Ge2HfO8Zr (space group I-4m2) by DFT-PBEsol → θD^el 540.2 K